Within HSE06, an O vacancy near the interface of Al2O3 on In-terminated InAs(001) (3.2 Å into the amorphous Al2O3 from interface 2, the lower cation-terminated (001) face of InAs against Al2O3, at a site bonded to 3 Al) (remark: one site in one model; shallow levels aren't counted; includes a wider rearrangement of the stack; a nearby site is lower; a lower state of another sort isn't counted; a lower structure may be missing) is found to have a sole stable charge state within the InAs band gap of 2 e.